First-principles data

We ran r²SCAN with a full core hole on an O atom (of a hydroxyl; neighbours Ga at 1.87 Å (which has 4 O), In at 2.14 Å (6 O); H at 1.022 Å; 1.02 Å from the defect) at interstitial H (charge +1; as a hydroxyl; nearest metals Ga at 2.3 Å, Zn at 2.5 Å, Zn at 2.7 Å, In at 2.8 Å and In at 3.5 Å) in amorphous InGaZnO₄ generated with a cooling rate of 270 K/ps (1 eV broadening, energy scale calibrated to ZnO's measured peak) (remark: such values missed their lab check; a learned potential made the glass; includes a lasting rearrangement of the glass) and found that its O K-edge onset energy (σ = 0.25 Mb) is 533.26 eV, its intensity-weighted mean energy of the O K-edge absorption (528–548 eV) is 539.71 eV, its energy position of peak 1 of 4 in the O K-edge X-ray absorption near-edge structure is 534.6 eV, its energy of the 2nd of 4 peaks in the O K-edge XANES is 540.4 eV, its O K-edge absorption peak energy (3rd of 4 peaks) is 544.1 eV and its location of the 4th of 4 maxima in the O K-edge absorption cross-section is 546.7 eV. When an O atom (neighbours Zn at 1.92 Å (which has 4 O), In at 2.03 Å (6 O), In at 2.13 Å (6 O); 3.4 Å from the defect) at an O vacancy (charge 0; the missing O was bonded to 2 In and 2 Zn; nearest metals In at 1.3 Å, In at 1.8 Å, Zn at 2.3 Å, Zn at 2.7 Å and Ga at 3.5 Å) in a-In–Ga–Zn–O with cation ratio In:Ga:Zn = 2:1:1 (1 eV broadening, energy scale calibrated to ZnO's measured peak) is calculated with r²SCAN with half a core hole (remark: such values missed their lab check; a learned potential made the glass; includes a lasting rearrangement of the glass), the O K-edge onset energy (σ = 0.25 Mb) is 531.34 eV, the intensity-weighted mean energy of the O K-edge absorption (528–548 eV) is 538.59 eV, the energy position of peak 1 of 3 in the O K-edge X-ray absorption near-edge structure is 533.4 eV, the energy of the 2nd of 3 peaks in the O K-edge XANES is 539.2 eV and the O K-edge absorption peak energy (3rd of 3 peaks) is 544.6 eV. When an O atom (neighbours Zn at 1.87 Å (which has 4 O), Zn at 1.87 Å (4 O), Zn at 1.93 Å (4 O)) in a-In–Ga–Zn–O with cation ratio In:Ga:Zn = 5:1:6 (defect-free, quenched sample 3, 1 eV broadening, energy scale calibrated to ZnO's measured peak) is calculated with r²SCAN with half a core hole (remark: such values missed their lab check; a learned potential made the glass), the O K-edge onset energy (σ = 0.25 Mb) is 531.38 eV, the intensity-weighted mean energy of the O K-edge absorption (528–548 eV) is 538.97 eV, the energy position of peak 1 of 3 in the O K-edge X-ray absorption near-edge structure is 536.4 eV, the energy of the 2nd of 3 peaks in the O K-edge XANES is 542.3 eV and the O K-edge absorption peak energy (3rd of 3 peaks) is 546.1 eV. We ran r²SCAN with a full core hole on an O atom (neighbours Zn at 1.93 Å (which has 4 O), Zn at 1.96 Å (4 O), Zn at 2.00 Å (4 O), In at 2.26 Å (6 O)) in amorphous In-Zn oxide (In:Zn = 1:3) (defect-free, quenched sample 3, 1 eV broadening, energy scale calibrated to ZnO's measured peak) (remark: such values missed their lab check; a learned potential made the glass) and found that its O K-edge onset energy (σ = 0.25 Mb) is 532.15 eV, its intensity-weighted mean energy of the O K-edge absorption (528–548 eV) is 538.58 eV, its energy position of peak 1 of 3 in the O K-edge X-ray absorption near-edge structure is 533.9 eV, its energy of the 2nd of 3 peaks in the O K-edge XANES is 536.1 eV and its O K-edge absorption peak energy (3rd of 3 peaks) is 539.7 eV. We ran r²SCAN with a full core hole on an O atom (neighbours Ga at 1.86 Å (which has 4 O), Ga at 1.94 Å (4 O), Zn at 2.17 Å (5 O), In at 2.20 Å (5 O)) in a-In–Ga–Zn–O with cation ratio In:Ga:Zn = 1:3:2 (defect-free, quenched sample 2, 1 eV broadening, energy scale calibrated to ZnO's measured peak) (remark: such values missed their lab check; a learned potential made the glass) and found that its O K-edge onset energy (σ = 0.25 Mb) is 532.90 eV, its intensity-weighted mean energy of the O K-edge absorption (528–548 eV) is 538.71 eV, its energy position of peak 1 of 3 in the O K-edge X-ray absorption near-edge structure is 534.6 eV, its energy of the 2nd of 3 peaks in the O K-edge XANES is 536.1 eV and its O K-edge absorption peak energy (3rd of 3 peaks) is 537.7 eV. When an O atom (neighbours Ga at 1.86 Å (which has 4 O), In at 2.08 Å (5 O), In at 2.09 Å (5 O)) in a-In–Ga–Zn–O with cation ratio In:Ga:Zn = 1:1:2 (defect-free, quenched sample 3, 1 eV broadening, energy scale calibrated to ZnO's measured peak) is calculated with r²SCAN with a full core hole (remark: such values missed their lab check; a learned potential made the glass), the O K-edge onset energy (σ = 0.25 Mb) is 532.33 eV, the intensity-weighted mean energy of the O K-edge absorption (528–548 eV) is 538.19 eV, the energy position of peak 1 of 2 in the O K-edge X-ray absorption near-edge structure is 533.9 eV and the energy of the 2nd of 2 peaks in the O K-edge XANES is 536.0 eV. When the mean spectrum of 32 random O atoms in amorphous In-Ga-Zn oxide (In:Ga:Zn = 2:1:2) (defect-free, 1 eV broadening, energy scale calibrated to ZnO's measured peak) is calculated with LAK with a full core hole on r²SCAN geometries (remark: such values missed their lab check; a learned potential made the glass), the O K-edge onset energy (σ = 0.25 Mb) is 531.76 eV, the intensity-weighted mean energy of the O K-edge absorption (528–548 eV) is 538.45 eV and the O K-edge absorption peak energy (single peak) is 534.4 eV. When the mean spectrum of 8 random O atoms in amorphous form of Ga₂O₃ (defect-free, quenched sample 2, 1 eV broadening, energy scale calibrated to ZnO's measured peak) is calculated with r²SCAN with a full core hole (remark: such values missed their lab check; a learned potential made the glass), the O K-edge onset energy (σ = 0.25 Mb) is 532.90 eV, the intensity-weighted mean energy of the O K-edge absorption (528–548 eV) is 538.90 eV, the energy position of peak 1 of 2 in the O K-edge X-ray absorption near-edge structure is 534.5 eV and the energy of the 2nd of 2 peaks in the O K-edge XANES is 538.6 eV.